Formula	Space group	Theory	Remark	E_f [eV atom⁻¹]
FrK₂Au₃Bi₂	No. 166	TPSS	doubtful: it includes the strain energy of another functional's geometry	-0.31
Zn₂SnGeAs₄	No. 82	SevenNet-0 (machine-learned potential)	-	-0.18